Within HISS, Heusler GaCu₂Sc(110) (space group No. 225) (4.3 Å slab) (remark: doubtful: it includes the strain energy of another functional's geometry) is found to have a γ_surf of 1.44 J/m2.

Within r²SCAN, ordered Ga₀.₂₅Al₀.₇₅As₀.₂₅Sb₀.₇₅(112̄0) (space group No. 156) (8.5 Å slab) is found to have a γ_surf of 0.52 J/m2.